Simulation summary

According to PBE, AlGaIr₂ (space group P4/mmm) has a density of states within about 0.4 eV of the Fermi level of 0.283 states/eV per atom.